Relaxed structures from a DFT study of interstitial O near the interface of amorphous ZrO2 on amorphous Al2O3

They can include metastable forms and reference structures, such as a clean host or a free molecule. Learned potentials proposed many of the starting structures, and made any amorphous part.

A periodic cell (Al52O159Zr40, charge -2), relaxed in HSE06:
251
Lattice="11 0 0 0 11 0 0 0 23.5601" pbc="T T T"
O 0.725 4.482 0.074
Zr 10.874 6.424 0.242
Zr 1.101 9.529 0.344
O 6.729 7.138 0.446
Zr 4.645 2.19 0.457
O 3.857 5.373 0.518
O 2.471 0.105 0.602
O 9.696 2.97 0.565
O 10.05 9.474 0.657
Zr 8.108 1.811 0.824
Zr 7.949 8.779 1.032
Zr 4.425 9.935 1.06
O 1.01 7.689 1.368
O 7.424 4.928 1.5
O 9.232 7.263 1.47
O 4.186 7.751 1.466
O 8.221 10.959 1.45
O 0.944 1.797 1.564
O 6.192 9.623 1.825
Zr 5.444 5.799 1.901
O 4.447 1.036 2.048
O 5.023 3.648 2.01
O 10.362 5.374 2.098
Zr 0.055 3.554 2.214
O 0.833 9.99 2.383
O 7.039 1.771 2.707
Zr 2.148 0.59 2.779
Zr 10.554 8.407 2.818
O 3.364 9.848 2.814
O 1.767 4.15 2.998
Zr 8.511 5.413 3.132
O 8.528 9.109 3.139
O 6.804 6.725 3.311
Zr 7.349 10.812 3.322
O 3.992 6.151 3.421
Zr 3.032 7.932 3.391
Zr 5.225 2.418 3.623
O 9.541 3.51 3.603
O 1.238 7.155 3.85
O 3.346 1.626 4.158
O 7.073 4.08 4.215
O 8.935 0.657 4.334
O 9.51 7.002 4.252
O 0.998 0.804 4.472
Zr 2.755 4.833 4.507
O 6.133 9.641 4.531
O 4.519 3.936 4.748
O 10.995 9.112 4.772
Zr 7.558 7.977 4.872
Zr 8.334 2.552 5.01
O 6.408 1.644 5.265
O 3.501 8.325 5.277
O 1.779 3.392 5.645
Zr 10.394 10.86 5.552
Zr 0.197 7.21 5.652
O 7.573 6.144 5.837
O 8.668 9.444 5.811
Zr 2.348 1.424 5.987
Zr 6.008 4.76 6.006
O 1.79 5.911 6.008
Zr 4.862 9.481 6.216
O 10.054 1.973 6.273
O 4.175 0.426 6.36
O 10.321 5.522 6.484
O 4.346 5.915 6.579
O 7.849 3.618 6.679
O 6.512 8.362 6.658
O 1.325 10.882 6.783
O 4.971 3.282 7.21
Zr 0.781 4.202 7.216
O 1.07 8.083 7.307
Zr 5.807 1.413 7.451
O 7.828 0.802 7.616
Zr 8.545 5.43 7.603
Zr 2.984 6.912 7.558
O 9.986 10.487 7.619
Zr 7.907 9.553 7.686
O 1.648 2.384 7.919
O 6.522 5.295 8.05
O 8.923 7.574 8.013
O 3.767 8.76 7.994
O 5.866 10.351 7.995
Zr 9.579 1.628 8.234
O 10.097 3.772 8.416
Zr 0.785 9.831 8.421
O 1.683 5.489 8.477
O 4.024 1.023 8.97
Zr 5.141 4.254 9.009
O 6.198 2.43 9.24
O 0.066 0.78 9.514
O 4.138 6.089 9.474
O 8.674 5.592 9.638
Zr 4.339 10.062 9.564
O 8.472 9.532 9.686
Zr 2.263 1.777 9.784
O 3.266 3.645 9.784
O 2.213 10.41 9.811
Zr 9.441 7.526 10.014
O 0.107 8.708 10.031
O 8.991 2.201 10.102
O 5.803 8.526 10.205
O 2.315 7.407 10.379
Zr 2.209 5.343 10.456
Zr 9.652 4.076 10.618
O 0.871 3.767 10.671
O 5.793 10.983 10.781
Zr 5.564 1.936 11.095
O 5.627 4.075 11.065
O 10.65 6.102 11.141
Zr 4.491 7.299 11.117
Zr 7.269 9.686 11.266
Zr 10.198 0.852 11.431
O 3.667 1.64 11.498
O 3.684 9.14 11.484
Zr 1.578 8.95 11.574
O 8.405 7.894 11.664
O 1.276 1.434 11.762
O 8.231 0.391 11.962
O 8.272 4.468 12.162
O 3.262 5.889 12.219
O 6.168 6.574 12.241
O 10.188 2.721 12.251
Al 6.552 4.847 12.278
O 10.94 10.101 12.297
Al 0.884 3.181 12.377
Al 2.706 1.208 12.936
O 6.437 2.099 12.928
Al 10.791 6.28 12.901
O 1.153 7.456 13.064
Al 7.536 7.365 13.166
O 6.955 9.117 13.236
O 0.655 4.766 13.264
O 2.095 10.448 13.416
Al 8.104 1.35 13.52
O 2.19 2.877 13.571
O 9.108 6.326 13.723
Al 2.75 6.565 13.82
O 4.208 0.634 13.863
O 9.802 0.73 13.883
O 6.626 4.62 14.04
Al 8.414 4.551 14.122
Al 0.287 10.649 14.066
O 3.568 8.164 14.155
Al 5.604 1.521 14.394
Al 3.565 9.99 14.443
O 8.646 2.82 14.456
O 7.015 0.477 14.731
O 4.381 5.847 14.691
Al 1.5 4.039 14.862
O 6.771 7.285 14.932
Al 6.848 9.714 14.89
O 0.834 1.152 15.096
Al 10.2 2.081 15.113
Al 4.915 7.515 15.204
Al 5.418 4.602 15.307
O 1.941 5.781 15.269
O 10.789 9.614 15.426
O 10.816 3.779 15.522
O 5.176 9.486 15.461
O 5.228 2.808 15.553
O 8.208 9.149 15.868
O 8.409 5.165 15.981
O 3.021 10.717 15.975
Al 8.194 7.259 16.093
Al 2.166 1.27 16.232
O 2.365 3.128 16.179
O 9.962 7.038 16.394
O 9.604 1.181 16.524
Al 10.191 5.114 16.627
Al 9.319 10.38 16.58
Al 0.025 8.417 16.707
O 4.362 7.362 16.868
Al 2.167 6.173 17.009
O 5.851 4.827 17.066
Al 4.333 10.244 17.183
Al 5.478 2.371 17.318
O 1.596 7.859 17.348
O 5.238 0.705 17.411
Al 7.632 4.579 17.531
O 7.223 2.772 17.594
O 0.638 5.455 17.573
O 7.364 7.077 17.684
Al 8.508 1.597 17.809
O 8.011 10.922 17.84
O 2.423 1.473 17.936
O 10.34 9.65 17.86
Al 2.502 3.312 17.968
Al 5.641 7.594 18.015
O 9.508 4.23 18.088
O 3.14 5.135 18.056
O 5.552 9.322 18.225
O 2.959 10 18.413
O 4.341 3.113 18.528
Al 4.845 4.923 18.6
Al 2.094 8.593 18.887
Al 6.917 10.163 18.943
O 1.113 3.494 19.116
Al 0.081 4.996 19.257
O 7.597 5.016 19.286
O 5.309 6.514 19.335
Al 2.631 0.455 19.444
O 9.168 1.905 19.386
Al 8.014 6.849 19.451
Al 10.657 10.283 19.513
O 9.752 6.688 19.589
O 0.813 0.563 19.734
O 7.676 8.735 19.672
Al 8.776 3.696 19.794
O 0.644 8.869 19.874
O 1.099 6.143 20.227
O 3.01 7.857 20.169
O 6.738 0.323 20.34
O 2.687 1.968 20.446
Al 0.922 2.253 20.364
O 5.281 4.343 20.381
Al 3.907 3.172 20.614
Al 10.942 7.428 20.619
O 10.208 4.147 20.725
O 9.461 10.588 20.732
Al 8.353 1.093 20.837
O 3.692 10.625 20.763
O 7.817 2.868 21.063
Al 5.724 5.976 21.104
Al 2.652 6.272 21.058
O 7.264 6.882 21.165
Al 3.902 8.873 21.335
O 2.957 4.506 21.382
Al 7.175 8.625 21.362
Al 5.254 0.218 21.453
O 5.016 2.15 21.578
O 5.591 9.304 21.575
Al 6.354 3.348 21.796
O 4.357 6.878 21.866
O 0.473 2.422 22.074
O 10.819 7.836 22.305
O 6.374 4.957 22.478
O 8.631 0.916 22.608
Al 10.338 3.778 22.568
O 8.162 9.252 22.617
Al 9.614 10.392 22.596
O 0.368 10.983 22.742
O 2.009 6.398 22.772
O 9.304 5.327 22.924
O 3.14 8.853 23.016
O 5.122 0.278 23.238
Al 2.495 4.545 23.157
Al 1.363 1.465 23.379
O 2.805 2.753 23.426
Al 7.651 5.707 23.442
O 6.554 2.627 23.475
Al 3.529 7.065 23.494

A periodic cell (Al52O159Zr40, charge -2), relaxed in HSE06:
251
Lattice="11 0 0 0 11 0 0 0 23.5601" pbc="T T T"
O 0.729 4.427 0.046
Zr 10.883 6.333 0.28
O 6.773 7.17 0.431
Zr 1.095 9.374 0.372
Zr 4.648 2.269 0.466
O 3.857 5.349 0.492
O 2.429 0.004 0.608
O 9.711 2.91 0.579
Zr 8.098 1.786 0.826
Zr 4.462 9.932 1.014
Zr 8.017 8.746 1.084
O 10.185 9.311 1.065
O 1.102 7.488 1.39
O 4.184 7.77 1.423
O 8.339 10.947 1.438
O 7.401 4.916 1.502
O 9.198 7.128 1.513
O 0.945 1.698 1.612
O 6.255 9.653 1.759
Zr 5.407 5.822 1.931
O 4.356 1.132 2.021
O 5.029 3.701 2.027
O 10.383 5.284 2.103
Zr 0.055 3.459 2.269
O 1.256 9.612 2.524
O 6.965 1.71 2.651
Zr 2.244 0.521 2.797
Zr 10.574 8.279 2.861
O 3.639 9.917 2.852
O 1.757 4.106 3.005
Zr 8.504 5.377 3.113
O 8.501 9.051 3.17
O 6.77 6.693 3.326
Zr 2.918 8.046 3.286
Zr 7.353 10.786 3.314
O 3.899 6.218 3.368
Zr 5.206 2.453 3.635
O 9.513 3.467 3.619
O 1.218 7.036 3.925
O 3.366 1.612 4.185
O 7.05 4.044 4.228
O 8.915 0.644 4.346
O 9.488 6.944 4.267
O 1.008 0.752 4.439
Zr 2.696 4.933 4.481
O 6.147 9.645 4.526
O 4.472 4.007 4.721
O 10.97 9.075 4.783
Zr 7.537 7.956 4.879
Zr 8.311 2.538 5.053
O 3.439 8.412 5.172
O 6.378 1.648 5.265
O 1.763 3.402 5.63
Zr 10.386 10.835 5.552
Zr 0.181 7.183 5.702
O 8.659 9.416 5.822
O 7.539 6.127 5.859
Zr 2.323 1.432 5.977
Zr 5.96 4.776 6.016
O 1.774 5.892 6.095
Zr 4.814 9.468 6.175
O 10.058 1.959 6.28
O 4.146 0.415 6.372
O 10.298 5.495 6.503
O 4.334 5.971 6.591
O 6.475 8.36 6.647
O 7.831 3.603 6.708
O 1.296 10.885 6.78
O 4.944 3.283 7.206
Zr 0.776 4.183 7.222
O 1.059 8.076 7.343
Zr 5.781 1.401 7.442
O 7.809 0.796 7.591
Zr 8.518 5.413 7.611
Zr 2.958 6.892 7.638
O 9.968 10.479 7.623
Zr 7.877 9.542 7.68
O 1.658 2.377 7.919
O 8.903 7.56 8.015
O 3.746 8.758 7.977
O 5.847 10.348 7.992
O 6.494 5.285 8.069
Zr 9.558 1.614 8.235
O 10.085 3.744 8.43
Zr 0.772 9.835 8.423
O 1.646 5.462 8.525
O 4.014 1.016 8.975
Zr 5.126 4.231 9.019
O 6.183 2.413 9.237
O 0.059 0.778 9.515
O 4.123 6.069 9.477
Zr 4.334 10.052 9.548
O 8.67 5.581 9.646
O 8.46 9.525 9.681
Zr 2.259 1.772 9.789
O 3.25 3.639 9.811
O 2.207 10.402 9.816
Zr 9.436 7.518 10.008
O 0.096 8.71 10.037
O 8.974 2.182 10.111
O 5.8 8.515 10.195
O 2.312 7.402 10.352
Zr 2.184 5.332 10.484
Zr 9.649 4.058 10.613
O 0.855 3.748 10.679
O 5.786 10.969 10.783
Zr 5.567 1.921 11.1
O 5.628 4.062 11.072
O 10.662 6.095 11.136
Zr 4.491 7.289 11.111
Zr 7.264 9.677 11.262
Zr 10.194 0.841 11.432
O 3.67 1.631 11.503
O 3.682 9.123 11.482
Zr 1.577 8.946 11.563
O 8.405 7.887 11.662
O 1.273 1.427 11.77
O 8.23 0.377 11.971
O 8.277 4.465 12.166
O 3.262 5.901 12.227
O 6.169 6.568 12.24
O 10.178 2.707 12.257
Al 6.558 4.84 12.277
O 10.945 10.096 12.3
Al 0.875 3.167 12.384
Al 2.709 1.207 12.939
O 6.445 2.099 12.931
Al 10.792 6.278 12.896
O 1.155 7.453 13.06
Al 7.536 7.361 13.165
O 6.95 9.111 13.236
O 0.655 4.762 13.263
O 2.102 10.451 13.418
Al 8.111 1.351 13.521
O 2.191 2.877 13.571
O 9.113 6.327 13.724
Al 2.751 6.576 13.824
O 4.213 0.64 13.872
O 9.808 0.728 13.886
O 6.635 4.625 14.043
Al 8.422 4.553 14.121
Al 0.298 10.651 14.062
O 3.568 8.171 14.167
Al 5.61 1.527 14.399
Al 3.569 9.995 14.445
O 8.654 2.822 14.463
O 7.022 0.481 14.736
O 4.386 5.855 14.696
Al 1.508 4.043 14.86
O 6.778 7.284 14.939
Al 6.855 9.717 14.886
O 0.842 1.155 15.098
Al 10.209 2.084 15.111
Al 4.922 7.522 15.207
Al 5.428 4.614 15.308
O 1.946 5.787 15.271
O 10.803 9.615 15.421
O 10.826 3.783 15.529
O 5.185 9.489 15.466
O 5.232 2.821 15.552
O 8.221 9.152 15.857
O 8.423 5.176 15.986
O 3.025 10.716 15.978
Al 8.208 7.265 16.092
Al 2.177 1.273 16.231
O 2.377 3.133 16.178
O 9.979 7.043 16.397
O 9.61 1.179 16.518
Al 10.211 5.127 16.631
Al 9.331 10.379 16.569
Al 0.045 8.419 16.699
O 4.371 7.37 16.873
Al 2.188 6.183 17.01
O 5.864 4.849 17.067
Al 4.342 10.246 17.181
Al 5.484 2.379 17.312
O 5.242 0.714 17.395
O 1.608 7.865 17.354
Al 7.643 4.597 17.531
O 7.229 2.789 17.575
O 0.66 5.462 17.58
O 7.388 7.114 17.694
Al 8.497 1.599 17.785
O 10.357 9.651 17.849
O 8.018 10.919 17.837
O 2.439 1.476 17.936
Al 2.517 3.317 17.964
Al 5.656 7.607 18.012
O 9.534 4.266 18.1
O 3.159 5.144 18.058
O 5.563 9.332 18.232
O 2.965 10 18.413
O 4.355 3.12 18.531
Al 4.864 4.941 18.602
Al 2.101 8.595 18.899
Al 6.929 10.164 18.953
O 1.143 3.495 19.125
Al 0.114 4.997 19.265
O 7.617 5.046 19.282
O 5.334 6.533 19.335
Al 2.656 0.453 19.442
O 9.155 1.94 19.351
Al 8.029 6.878 19.471
Al 10.68 10.292 19.484
O 0.836 0.562 19.74
O 9.76 6.722 19.664
O 7.683 8.76 19.721
Al 8.801 3.73 19.783
O 0.652 8.882 19.899
O 1.109 6.159 20.234
O 3.035 7.854 20.161
O 6.723 0.344 20.321
O 2.714 1.957 20.448
Al 0.951 2.252 20.377
O 5.299 4.363 20.368
Al 3.935 3.17 20.58
O 10.251 4.113 20.729
Al 10.97 7.446 20.686
O 9.45 10.652 20.657
Al 8.313 1.154 20.776
O 3.737 10.607 20.752
O 7.82 2.912 21.035
Al 2.677 6.26 21.04
Al 5.747 5.987 21.103
O 7.284 6.895 21.184
Al 3.947 8.856 21.338
O 2.97 4.486 21.356
Al 7.221 8.631 21.43
Al 5.263 0.248 21.467
O 5.041 2.169 21.556
O 5.636 9.323 21.669
Al 6.367 3.37 21.797
O 4.375 6.88 21.855
O 0.461 2.328 22.087
O 10.892 7.88 22.394
O 8.563 0.941 22.547
O 6.377 4.974 22.479
Al 9.582 10.493 22.452
Al 10.343 3.721 22.576
O 8.331 9.221 22.645
O 2.016 6.354 22.738
O 9.302 5.277 22.922
O 0.263 10.889 22.86
O 3.128 8.822 22.982
Al 2.493 4.516 23.13
O 5.113 0.343 23.247
Al 1.345 1.39 23.427
O 2.782 2.718 23.424
O 6.571 2.651 23.465
Al 7.658 5.703 23.461
Al 3.517 7.041 23.476

A periodic cell (Al52O158Zr40), relaxed in r2SCAN:
250
Lattice="11 0 0 0 11 0 0 0 23.5601" pbc="T T T"
O 0.716 4.484 0.125
Zr 0.021 6.516 0.201
Zr 1.116 9.448 0.34
O 2.317 0.118 0.517
Zr 4.619 2.212 0.451
O 9.606 3.058 0.527
O 3.84 5.335 0.511
O 6.979 7.16 0.534
Zr 8.105 1.759 0.814
O 9.906 8.156 1.021
Zr 4.424 9.967 1.05
Zr 7.939 8.845 1.053
O 4.327 7.705 1.447
O 8.527 10.886 1.388
O 1.389 7.598 1.462
O 0.847 1.902 1.645
O 7.446 4.91 1.604
O 6.233 9.755 1.79
Zr 5.396 5.711 1.927
O 4.302 1 2.005
O 4.995 3.602 2.049
O 10.199 5.74 2.106
Zr 10.991 3.759 2.176
O 0.59 9.918 2.279
O 6.924 1.574 2.563
O 3.185 9.783 2.665
Zr 2.024 0.566 2.768
O 1.646 4.274 3.036
Zr 10.636 8.119 2.959
O 8.473 8.932 3.109
Zr 2.966 7.834 3.255
Zr 8.33 5.307 3.41
O 3.946 6.059 3.393
O 6.678 6.658 3.375
Zr 7.405 10.752 3.426
Zr 5.178 2.301 3.627
O 9.526 3.556 3.635
O 1.205 7.009 3.974
O 3.276 1.548 4.126
O 9.035 0.67 4.246
O 6.971 3.895 4.233
O 9.437 6.945 4.348
O 0.965 0.71 4.484
O 6.082 9.563 4.486
Zr 2.704 4.849 4.603
O 4.436 3.825 4.756
Zr 7.491 7.918 4.89
O 10.971 9.006 4.851
Zr 8.353 2.469 5.074
O 3.443 8.35 5.121
O 6.482 1.424 5.151
O 1.742 3.326 5.633
Zr 10.391 10.793 5.561
O 7.564 5.962 5.718
O 8.541 9.53 5.728
Zr 0.129 7.121 5.82
Zr 2.34 1.358 6.002
Zr 5.875 4.715 6.021
O 1.713 5.831 6.146
Zr 4.787 9.399 6.163
O 4.179 0.372 6.298
O 10.056 1.932 6.308
O 10.238 5.366 6.457
O 4.229 5.881 6.496
O 6.466 8.247 6.646
O 7.767 3.479 6.737
O 1.323 10.804 6.792
O 4.918 3.202 7.215
Zr 0.73 4.097 7.243
O 1.05 8.005 7.412
Zr 5.782 1.335 7.471
O 7.803 0.736 7.62
Zr 8.486 5.31 7.614
O 9.957 10.406 7.613
Zr 2.914 6.838 7.708
Zr 7.864 9.504 7.667
O 1.615 2.309 7.926
O 8.959 7.496 7.909
O 6.435 5.269 8.014
O 3.722 8.709 7.965
O 5.844 10.274 7.968
Zr 9.536 1.567 8.277
O 10.018 3.711 8.445
Zr 0.762 9.804 8.466
O 1.572 5.404 8.555
O 3.986 0.952 8.888
Zr 5.108 4.162 9.05
O 6.187 2.355 9.261
O 4.115 6.021 9.442
O 0.033 0.721 9.534
O 8.609 5.55 9.645
Zr 4.32 10.007 9.551
O 8.468 9.471 9.653
Zr 2.257 1.733 9.8
O 3.227 3.612 9.8
O 2.202 10.381 9.852
Zr 9.43 7.473 9.981
O 8.941 2.143 10.146
O 0.081 8.674 10.066
O 5.821 8.466 10.165
O 2.309 7.381 10.288
Zr 2.134 5.309 10.517
Zr 9.621 4.032 10.648
O 0.828 3.69 10.668
O 5.79 10.929 10.741
O 5.622 4.027 11.093
O 10.661 6.054 11.123
Zr 4.515 7.239 11.094
Zr 5.643 1.872 11.165
Zr 7.271 9.641 11.257
Zr 10.181 0.811 11.474
O 3.713 1.591 11.473
O 3.701 9.075 11.482
Zr 1.58 8.921 11.588
O 8.416 7.85 11.653
O 1.293 1.403 11.781
O 8.192 0.37 11.993
O 8.266 4.437 12.193
O 3.262 5.893 12.22
O 6.177 6.538 12.249
O 10.184 2.687 12.297
Al 6.542 4.806 12.316
O 10.947 10.072 12.318
Al 0.89 3.139 12.39
Al 2.746 1.196 12.931
Al 10.786 6.261 12.895
O 6.471 2.119 12.998
O 1.156 7.432 13.046
O 0.687 4.756 13.235
Al 7.543 7.341 13.17
O 6.952 9.093 13.232
O 2.121 10.44 13.42
Al 8.119 1.339 13.567
O 2.235 2.877 13.562
O 9.117 6.313 13.724
O 4.259 0.615 13.841
Al 2.761 6.568 13.824
O 9.814 0.711 13.899
O 6.63 4.604 14.083
Al 0.323 10.649 14.075
Al 8.42 4.543 14.167
O 3.568 8.165 14.167
Al 5.619 1.514 14.444
Al 3.587 9.989 14.45
O 8.662 2.813 14.5
O 4.385 5.836 14.683
O 7.03 0.463 14.774
Al 1.534 4.06 14.856
O 6.774 7.283 14.943
Al 6.855 9.694 14.891
O 0.867 1.174 15.084
Al 10.238 2.099 15.114
Al 4.915 7.505 15.206
Al 5.404 4.59 15.332
O 1.953 5.805 15.271
O 10.825 9.616 15.42
O 10.844 3.809 15.521
O 5.184 9.474 15.484
O 5.214 2.791 15.606
O 8.232 9.151 15.855
O 8.434 5.189 15.992
O 3.065 10.772 15.973
Al 8.212 7.276 16.096
Al 2.186 1.309 16.239
O 2.392 3.164 16.186
O 9.985 7.054 16.407
O 9.664 1.2 16.53
Al 10.246 5.162 16.633
Al 9.332 10.398 16.555
Al 0.057 8.429 16.705
O 4.307 7.323 16.868
Al 2.262 6.227 17.009
O 5.846 4.867 17.084
Al 4.34 10.27 17.194
Al 5.499 2.374 17.369
O 1.627 7.896 17.358
O 5.295 0.697 17.505
Al 7.634 4.644 17.527
O 7.243 2.827 17.571
O 0.71 5.492 17.576
O 7.359 7.119 17.682
Al 8.521 1.641 17.762
O 10.342 9.664 17.837
O 8.017 10.965 17.805
O 2.447 1.513 17.951
Al 2.506 3.356 17.979
Al 5.613 7.585 18.002
O 9.565 4.345 18.127
O 3.17 5.147 18.099
O 5.527 9.305 18.214
O 2.968 10.043 18.415
O 4.374 3.126 18.597
Al 4.877 4.943 18.642
Al 2.123 8.631 18.894
Al 6.871 10.226 18.876
O 1.131 3.523 19.151
Al 0.12 5.034 19.249
O 9.144 2.017 19.339
O 7.601 5.096 19.276
O 5.301 6.548 19.36
Al 8.022 6.94 19.448
Al 10.665 10.341 19.443
Al 2.648 0.482 19.458
O 9.751 6.818 19.665
O 7.67 8.833 19.668
O 0.824 0.599 19.756
Al 8.789 3.8 19.785
O 0.671 8.955 19.865
O 1.101 6.193 20.25
O 3.029 7.884 20.187
O 6.673 0.394 20.272
Al 0.943 2.277 20.393
O 5.306 4.392 20.447
O 2.701 1.976 20.488
Al 3.932 3.185 20.596
Al 10.999 7.527 20.637
O 9.42 10.739 20.598
Al 8.241 1.236 20.713
O 10.221 4.205 20.756
O 3.711 10.619 20.777
O 7.788 2.986 21.03
Al 2.68 6.28 21.038
Al 5.758 6.032 21.135
O 7.274 6.953 21.158
O 2.952 4.506 21.374
Al 7.226 8.687 21.365
Al 3.948 8.877 21.364
Al 5.25 0.268 21.451
O 5.024 2.187 21.603
O 5.641 9.346 21.672
Al 6.346 3.416 21.837
O 4.373 6.912 21.906
O 0.409 2.376 22.104
O 0.08 8.047 22.341
Al 9.467 10.589 22.355
O 8.419 0.986 22.491
O 6.412 5.029 22.546
Al 10.321 3.826 22.563
O 8.334 9.257 22.604
O 2.015 6.371 22.759
O 9.39 5.474 22.956
Al 2.49 4.519 23.146
O 3.14 8.86 23.054
O 0.021 10.919 23.068
O 5.097 0.318 23.238
Al 1.253 1.504 23.476
O 2.745 2.747 23.453
O 6.549 2.683 23.507
Al 7.725 5.654 23.536
Al 3.516 7.058 23.532
